{"formula": "Si(100)-(2×1) with 0.5 ML NH2 and 0.5 ML H (one of each on every dimer, NH2 all on one side of the row)", "case": "gain peak (mostly the antisymmetric N-H stretch of weakly hydrogen-bonded NH2 bonded to Si) in the infrared difference spectrum (after less before, reacting groups only, field normal to the surface, 20 cm-1 line width) of the step N-H* + SiMe3(NMe2) → N-SiMe3* + HNMe2, 1.2 nm² cell", "xc": "r²SCAN+rVV10", "remark": "not checked against measurements; the product may have lower forms", "per-cell gain in infrared absorption intensity, given as that of one equally tall line [km/mol]": 3.8}
{"formula": "hydroxylated (101) face of α-cristobalite SiO2 with 4.9 OH nm⁻² present as single silanols", "case": "gain peak (mostly the O-H stretch of hydrogen-bonded OH bonded to Si) in the infrared difference spectrum (after less before, reacting groups only, field normal to the surface, 20 cm-1 line width) of the step O-HfCl3* + MeNH2 → O-HfCl2(NHMe)* + HCl (earlier: HfCl4 binds at O-H and loses Cl as HCl), 1.6 nm² cell", "xc": "r²SCAN+rVV10", "remark": "not checked against measurements; the product may have lower forms", "per-cell gain in infrared absorption intensity, given as that of one equally tall line [km/mol]": 300}